First-principles data

ordered Sn0.5Ge0.5Se (space group R-3m, #166) by PBE => lowest optical phonon frequency at Γ (imaginary shown as negative) -65.47 cm⁻¹
CeRu2Si2 (space group I4/mmm, #139), (001) biaxial strain, ε = -0.5% by PBEsol => lowest optical phonon frequency at Γ (imaginary shown as negative) 118.3 cm⁻¹
HfTeF2 (space group P4/mmm), +2% biaxial strain in the (001) plane, other dimensions held by PBEsol => lowest optical phonon frequency at Γ (imaginary shown as negative) -63.17 cm⁻¹
CuPt-ordered InP0.5As0.5, (0001) biaxial strain, ε = +3% by PW91 => lowest optical phonon frequency at Γ (imaginary shown as negative) 49.29 cm⁻¹
Mg2SnPBr3 (space group P4/mmm) by SevenNet-l3i5 (machine-learned potential) => lowest optical phonon frequency at Γ (imaginary shown as negative) 35.00 cm⁻¹
Y2In3N5 (space group R-3m, #166) by PET-OMat-S+D3(BJ) (machine-learned potential) => lowest optical phonon frequency at Γ (imaginary shown as negative) 71.05 cm⁻¹
NiCu2Ti (space group F-43m) by SevenNet-0 (machine-learned potential) => lowest optical phonon frequency at Γ (imaginary shown as negative) 127.3 cm⁻¹
GaAlCO (space group P3m1), +3.6% uniaxial strain along [0001], other dimensions held by MACE-MPA-0 (machine-learned potential) (remark: doubtful: it relaxed to a cell whose proportions differ from the given one's by over 8%) => lowest optical phonon frequency at Γ (imaginary shown as negative) 122.8 cm⁻¹